First-principles data

According to r²SCAN-D4//ωB97X-D3(BJ), F⁻ production by DEA to gas-phase SiF3O with SiOF2 as the neutral fragment (remark: not checked against measurements) has a thermochemical threshold energy at 0 K of 1.01 eV.

At the ωB97M-V//r²SCAN+rVV10 level, the reaction O-[C2H6ClSi]* + MoO2Cl2 → O-MoOCl2(O[C2H6ClSi])* at a full inhibitor layer of dichlorodimethylsilane (bound by SiMe2Cl2 + H* → SiC2H6Cl* + HCl; 2.8 per nm²) on a-SiO2 with a surface OH coverage of 4.1 per nm² (A = 1.45 nm² per cell) (remark: not checked against measurements; one patch of a glass that a learned potential made; the slab has a lower form) shows a transition-state energy (relative to the separated reactants) of 1.18 eV, an activation barrier (from the adsorbed state) of 1.65 eV and a reaction energy (from the separated reactants to the adsorbed products) of -0.24 eV.

At the r²SCAN+rVV10 level, the reaction Al-O + HF → Al-F + H-O of one molecule with one Al-O bond in amorphous Al2O3 network (product side, one reacting bond of 1.85 Å picked for a low-energy TS, attacked Al centre bearing 5 O, departing O bearing 3 Al at 92° and 145° to the reacting bond) (remark: a learned potential made the glass; the attacked bond doesn't fully break) shows a distance from the attacked Al to the leaving O of 2.20 Å, a distance from the attacked Al to the molecule's F of 1.87 Å, a distance from the molecule's F to the transferred H of 1.47 Å and a distance from the leaving O to the transferred H of 1.01 Å.

According to PBE0-D3(BJ)//ωB97X-D3(BJ), gaseous W(OMe) (name: methoxotungsten) (remark: not checked against measurements) has an anion vertical detachment energy of 0.87 eV.